Simulation summary

| formula | symmetry | system | theory | result |
|---|---|---|---|---|
| PtPdNi2Ge4 | Pm | +2.4% biaxial strain in the (001) plane, other dimensions held | MACE-MPA-0 (machine-learned potential) | energy relative to the unstrained cell 14.31 meV/atom; mean in-plane stress, positive in tension 5.917 GPa |
| ScGa₃O₆ | Cm, No. 8 | - | MACE-MPA-0 (machine-learned potential) | energy of formation -2.43 eV per atom |
| Li2TaSbO6 | P4/m | - | HSE06 hybrid DFT | calculated band gap 3.16 eV |
| HfSeS | P3m1, No. 156 | - | PBE+D3(BJ) | hole mass (harmonic mean over directions) 0.304 m_e |